When Ba$_{2}$Sr$_{2}$Bi$_{2}$S in I4/mmm, tetragonal is calculated with HSE06, the electronic permittivity is 8.75, the refractive index is 2.96, the birefringence is 0.152, the reflectance below the gap is 0.245 and the electronic polarisability is 47.9 Å³ per formula unit.

We ran r2SCAN+U on V$_{2}$P$_{5}$O$_{16}$ in P2/c, monoclinic (remark: has imaginary modes; without LO-TO splitting) and found that its top optical phonon is 1199 cm⁻¹.

When FeAl$_{2}$Se$_{3}$S in P1, triclinic (600 K) is calculated with r²SCAN, the lattice thermal conductivity (a) is 3.0 W/(m K), the lattice thermal conductivity (b) is 3.1 W/(m K) and the lattice thermal conductivity (c) is 3.5 W/(m K).

We ran r2SCAN + SOC on holes in Ba$_{2}$Mg$_{2}$P$_{3}$ in C2/m, monoclinic (remark: The undoped crystal's own electrons and holes change the coefficient by 10 μV/K or more up to 10¹⁸ per cm³ at 600 K and up to 10¹⁹ at 900 K, and the second set's often at heavier doping and lower temperature too. Those values, of which some even have their sign reversed, hang on the gap, and on giving electrons and holes the same relaxation time. r2SCAN usually makes a gap too narrow. HSE06 gives these bands a gap of 0.94 eV) and found that its highest power factor over relaxation time (300 K) is 6.5 ×10¹⁰ W/(m K² s), its highest power factor over relaxation time (600 K) is 11 ×10¹⁰ W/(m K² s) and its highest power factor over relaxation time (900 K) is 12 ×10¹⁰ W/(m K² s).

When holes in chalcopyrite silver aluminum ditelluride is calculated with r2SCAN + SOC, the highest power factor over relaxation time (with a coefficient of at least 100 microvolt per K, 300 K) is 5.8 ×10¹⁰ W/(m K² s).

When holes in beta-sodium vanadium trioxide in Pnma, orthorhombic is calculated with HSE06 + SOC (remark: The holes are so heavy that they may hop rather than move in bands, which the calculation assumes), the highest power factor over relaxation time (300 K) is 21 ×10¹⁰ W/(m K² s), the highest power factor over relaxation time (600 K) is 23 ×10¹⁰ W/(m K² s) and the highest power factor over relaxation time (900 K) is 24 ×10¹⁰ W/(m K² s).

We ran r²SCAN on the Sn 3d core level of pyrochlore lutetium stannate (reference: white tin, in space group 141) and found that its binding energy from the valence band top is 484.12 eV, its binding energy shift is -0.78 eV, its initial state part of the shift is -2.61 eV and its screening part of the shift is 1.83 eV.

We ran r²SCAN on CsTe$_{2}$O$_{6}$ in R$\bar{3}$m, rhombohedral (300 K) and found that its median free path (heat carriers) is 11 nm, its median speed (heat carriers) is 2.5 km/s and its median lifetime (heat carriers) is 4.4 ps.

When C54 titanium digermanide in Fddd, orthorhombic is calculated with r²SCAN, the percent change of axes for 1 percent of volume (a) is 0.38, the percent change of axes for 1 percent of volume (b) is 0.42 and the percent change of axes for 1 percent of volume (c) is 0.20.

When BaLaCuO$_{2}$(BO$_{3}$) in P4bm, tetragonal (300 K) is calculated with r²SCAN, the lattice thermal conductivity (a) is 3.0 W/(m K), the lattice thermal conductivity (b) is 3.0 W/(m K) and the lattice thermal conductivity (c) is 1.4 W/(m K).

We ran r2SCAN + SOC on electrons in PrOBr in P4/nmm and found that its Seebeck coefficient at 300 K (doping 1e+18 per cm³) is -658 μV/K, its Seebeck coefficient at 300 K (doping 1e+19 per cm³) is -461 μV/K, its Seebeck coefficient at 300 K (doping 1e+20 per cm³) is -273 μV/K and its Seebeck coefficient at 300 K (doping 1e+21 per cm³) is -108 μV/K.

We ran r2SCAN+U on Sr$_{2}$CoNbO$_{6}$ in Fm$\bar{3}$m, cubic and found that its highest phonon frequency is 845 cm-1, its mean phonon frequency is 347 cm-1, its Debye temperature of the mean phonon frequency is 666 K, its widest phonon gap is 103 cm-1, its zero point energy is 64.6 meV/atom and its isochoric specific heat at 298 K is 0.457 J/(g K).

When copper(II) aluminate in I4$_{1}$/amd, tetragonal (300 K) is calculated with r²SCAN, the lattice thermal conductivity (a) is 6.0 W/(m K), the lattice thermal conductivity (b) is 6.0 W/(m K) and the lattice thermal conductivity (c) is 6.4 W/(m K).

When holes in Cd$_{3}$BeO$_{4}$ in Pmn2$_{1}$, orthorhombic is calculated with HSE06 + SOC, the Seebeck coefficient at 300 K (doping 1e+18 per cm³) is 556 μV/K, the Seebeck coefficient at 300 K (doping 1e+19 per cm³) is 361 μV/K, the Seebeck coefficient at 300 K (doping 1e+20 per cm³) is 191 μV/K and the Seebeck coefficient at 300 K (doping 1e+21 per cm³) is 111 μV/K.

When mobile electrons in Ga$_{4}$As$_{3}$P in P$\bar{4}$3m, cubic is calculated with PBEsol on HSE06 bands, the highest phonon energy is 43 meV.

We ran r2SCAN+rVV10 on In4SnSe8 in R3m (at 600 K) and found that its frequency below which heat is carried (50%) is 22 cm-1 and its frequency below which heat is carried (90%) is 67 cm-1.